Ge-H bond cleavage in Ge(SiH3)(OH)2-H (a cluster model of SiGe) by F⁻ in aqueous solution, associative alternative to the lowest reaction path identified, at 1 M etchant with 3 more explicit waters by LC-ωPBE-D3(BJ)/SMD//B3LYP-D4 (remark: this method missed its lab check; ωB97M-V's barriers for Ge and SiGe are far above those from measured etch rates) => free energy of activation ΔG_act (25 °C, max. rise from reactants or any prior minimum) 151.9 kJ mol⁻¹